First-principles data

Ir at the Σ3 (112)[1-10] symmetric tilt grain boundary in bcc Mo, one solute atom per 0.73 nm²
functional: DFT-r2SCAN
remark: not checked against measurements
energy change on moving the solute from a substitutional site in bulk Mo to its most stable site on either fracture surface: -0.92 eV